{"formula": "monoclinic HfTiC", "sg": "C2/m", "case": "(31-1) surface", "xc": "r2SCAN", "workfunction [eV]": 3.63}
{"formula": "orthorhombic La2ZrO5", "sg": "Pnma", "case": "(101) surface", "xc": "r2SCAN+rVV10", "electron affinity (semilocal DFT) [eV]": 1.42, "ionization potential (semilocal DFT) [eV]": 5.60}
{"formula": "orthorhombic NaGdTiO4", "sg": "Pbcm", "xc": "r2SCAN+U", "density [g/cc]": 5.47, "ΔE vs. competing phases [meV per atom]": 15}
{"formula": "hexagonal silicon pyrophosphate", "sg": "P63/m", "xc": "r2SCAN", "elongation of the Wulff shape": 1.43, "ECS flatness": 1, "percentage area of the main crystallographic form in the equilibrium habit [%]": 26, "surface energy weighted by Wulff facet area fractions [J/m^2]": 1.12, "E_form (5 nm NP) [eV per atom]": -2.396, "equilibrium morphology sphericity": 0.928}